Simulation summary

Co3Ir7 (C2/m)
functional: r2SCAN
total magnetic moment per atom: 0.0 Bohr magnetons per atom

LiNi2MnO4 (Cmmm)
functional: r2SCAN+U
total magnetic moment per atom: 0.0 Bohr magnetons per atom

SnV2O6 (C2/m)
functional: r2SCAN
total magnetic moment per atom: 0.0 Bohr magnetons per atom

NdIr4B4 (P42/n)
functional: r2SCAN
remark: 4f moments left out
total magnetic moment per atom: 0.0 Bohr magnetons per atom

Si5O4N4 (Pmn2_1)
functional: r2SCAN
total magnetic moment per atom: 0.0 Bohr magnetons per atom

K3Ir2H9 (R-3c)
functional: r2SCAN
total magnetic moment per atom: 0.0 Bohr magnetons per atom

KY2AgO4 (P-3m1)
functional: r2SCAN
total magnetic moment per atom: 0.0 Bohr magnetons per atom

ZrPt8Si4 (I4/mmm)
functional: r2SCAN
total magnetic moment per atom: 0.0 Bohr magnetons per atom

Ti2O2(SO4)(OH)2·2H2O (C2/c)
functional: r2SCAN
total magnetic moment per atom: 0.0 Bohr magnetons per atom

BaSi (Cmcm)
functional: r2SCAN+rVV10
total magnetic moment per atom: 0.0 Bohr magnetons per atom

ordered Mg0.75Zn0.25O (C2/m)
functional: HSE06
total magnetic moment per atom: 0.0 Bohr magnetons per atom

Cs2HfS4 (Pbca)
functional: r2SCAN+rVV10
total magnetic moment per atom: 0.0 Bohr magnetons per atom

Ga2Nb3O8 (P6_3mc)
functional: r2SCAN
remark: the magnetic order is undecided
total magnetic moment per atom: 0.1 Bohr magnetons per atom

SrNb8O14 (Pbam)
functional: r2SCAN
total magnetic moment per atom: 0.0 Bohr magnetons per atom

Zr2BN (R-3m)
functional: r2SCAN
total magnetic moment per atom: 0.0 Bohr magnetons per atom

Ba2SrO3 (Immm)
functional: r2SCAN
total magnetic moment per atom: 0.0 Bohr magnetons per atom